Crystal & Symmetry & Functional & Result \\
\hline
Cu$_{3}$Te$_{4}$ & C2/m, No. 12 & r2SCAN meta-GGA & mean Bader basin volume (Cu) 13.1 Å³; mean Bader basin volume (Te) 28.9 Å³ \\
ordered LiMgRhIn$_{0.5}$Ga$_{0.5}$ & P$\bar{4}$m2, No. 115 & r2SCAN meta-GGA & unscreened plasma energy of free electrons 6.66 eV; least unscreened plasma energy over polarisations 6.59 eV; lowest plasmon 13.47 eV; plasmonic quality −ε1/ε2 at 633 nm 0.74; sunlight absorbed by an opaque piece 29 %; daylight through a 10 nm film 38 % \\
Ac2UAs2N2 & C2/m & r2SCAN meta-GGA & electrons per atom (filled shells, Ac 6d) 1.6; band centre from the valence band top (filled shells, Ac 6d) -2.77 eV; electrons per atom (filled shells, Ac 5f) 0.4; band centre from the valence band top (filled shells, Ac 5f) -2.71 eV; electrons per atom (filled shells, U 6d) 2.4; band centre from the valence band top (filled shells, U 6d) -3.12 eV \\
Sr$_{3}$Cu$_{2}$Zn$_{4}$ & C2/m, No. 12 & r2SCAN meta-GGA & volume 23.7 Å³/atom \\
BaRu$_{2}$Ga$_{2}$B & P4/mmm, No. 123 & r2SCAN meta-GGA & colour CIELAB (L*) 69; colour CIELAB (a*) 3; colour CIELAB (b*) -2; colour CIELAB (C*) 4 \\
Ba$_{2}$LaPaO$_{6}$ & P2$_{1}$/c, No. 14 & r2SCAN meta-GGA & volume 17.9 Å³/atom \\
ordered Cs$_{0.5}$Li$_{0.5}$ZnH$_{3}$ & C2/c, No. 15 & HSE06 hybrid DFT & calculated band gap 4.60 eV \\
Ag$_{5}$Ga$_{2}$Al$_{4}$ & C2/m, No. 12 & r2SCAN meta-GGA & nearest neighbours (Ag–Ga) 2.57 Å; nearest neighbours (Al–Al) 2.67 Å; nearest neighbours (Ag–Al) 2.70 Å; nearest neighbours (Ga–Al) 2.73 Å \\
C$_{18}$H$_{8}$S$_{6}$ & P2$_{1}$/c, No. 14 & r2SCAN+rVV10 & energy above hull 227 meV/atom; cohesive energy 5.35 eV/atom; density 1.75 g/cm³ \\
Sr5In2As6 & Pbam & r2SCAN+rVV10 & field gradient Vzz (In) 11.2 ×10²¹ V/m²; field gradient's asymmetry (In) 0.09; quadrupole coupling size (In) 209 MHz; highest NQR line (In) 34.8 MHz \\
Ca$_{2}$Pt$_{2}$Ga$_{3}$Ge & Cm, No. 8 & r2SCAN meta-GGA & absorption of a small sphere in water (400 to 700 nm) 19 μm²/μm³; absorption of a small sphere in water (700 to 1350 nm) 6.1 μm²/μm³ \\
C$_{14}$H$_{13}$AgClN$_{5}$O$_{4}$ & P2$_{1}$/m, No. 11 & r2SCAN+rVV10 & calculated least direct gap 1.73 eV \\
Mn(SeO4)2 & C2/m & HSE06 hybrid DFT & calculated band gap 3.52 eV \\
Na$_{2}$Ga$_{2}$SiS$_{6}$ & Fdd2, No. 43 & r2SCAN meta-GGA & electron mass (along a) 0.27 m_e; electron mass (along c) 0.43 m_e; electron mass (along b) 0.64 m_e \\
C$_{12}$H$_{20}$Cl$_{2}$CuN$_{4}$O$_{12}$ & P$\bar{1}$, No. 2 & r2SCAN+rVV10 & net magnetic moment 0.02 μB/atom \\
C$_{28}$H$_{34}$N$_{4}$O$_{2}$ & P$\bar{1}$, No. 2 & r2SCAN+rVV10 shifted to the HSE06 gap & refractive index at 589 nm (at 38° from c) 1.65; refractive index at 589 nm (at 10° from a) 1.84; refractive index at 589 nm (at 29° from b) 2.36 \\